First-principles data

We ran rev-vdW-DF2 on O$_2$ adsorbed on a Ru(0001) slab already carrying 1.9 Me-amd per nm² (1.59 nm² cell, Me-amd: N,N'-dimethylacetamidinate) (remark: an adsorbed state may be short-lived; only a state on top of the layer, and a chemisorbed one may have been missed) and found that its oxygen–oxygen bond length in the adsorbate is 1.26 Å.